First-principles data

optB88-vdW gives Ta substituting for W in W2ReO9 [Cmmm] (1 in 4) (remark: doubtful: it includes the strain energy of another functional's geometry) an energy of substitution of -1.88 eV.
TASK predicts that a (010)-oriented surface of monoclinic ordered Mg$_{0.5}$Cd$_{0.5}$S [Cm] (4.1 Å thick film) has a calculated bandgap of 4.42 eV.